First-principles data

formula, space group, system, method, remark, result
hydroxylated (-111) surface of monoclinic ZrO2 with 4.5 bridging OH groups per nm², -, "Cl atom (in ClP; bonded to P; accepting an H bond from O) of reacted PCl3 (split into ClP (on O) and 2 × Cl (on Zr)), surface concentration Γ = 0.75 nm⁻²", r2SCAN ΔSCF on r2SCAN+rVV10 geometries, "its lab check passed, but had no case like this; other products may be lower", "Cl 2p3/2 core-level binding energy (CLBE, from the surface's pre-adsorption vacuum level, aligned to one measured peak) 203.42 eV"
amorphous Ga-Zn oxide (Ga:Zn = 1:1), -, "13 O atoms (those within 4 Å of the defect) at an O vacancy (charge +2; the missing O was bonded to 3 Ga; nearest metals Ga at 1.8 Å, Ga at 1.8 Å, Ga at 2.3 Å, Zn at 3.3 Å and Zn at 3.4 Å)", DFT-r2SCAN, "not checked against measurements; a learned potential made the glass; includes a lasting rearrangement of the glass; without the cell's charged background, about 0.2 eV higher per unit of positive charge", average initial-state O 1s core-level binding energy shift relative to the same atoms in the defect-free structure 0.19 eV
Ni impurity at the fcc Rh Σ9 (221)[1-10] symmetric tilt GB, -, "taking the place of rhodium atoms, 4.62 solute atoms per square nanometre", DFT-r2SCAN, -, "min. Ni-Rh interatomic distance, d_min 2.59 Å; d_min(Ni-Ni) 2.69 Å; Bader partial charge on the Ni solute 0.24 e; expansion normal to the boundary relative to the clean boundary -0.08 Å"
alpha-quartz silicon(IV) oxide, No. 154, "sulfur substitutional on oxygen complexed with a tin substitutional on silicon, charge -1, spin 1/2, about C1 symmetry, nucleus: Si with 4 O at 1.57 to 1.63 Å, 3.37 Å from the atom with the most spin", DD-PBE0 on HSE06 geometries, the isotropic part lacks core polarization, ²⁹Si a_iso -7.64 MHz; ²⁹Si dipolar hyperfine coupling T (A∥ = a_iso + 2T) -0.46 MHz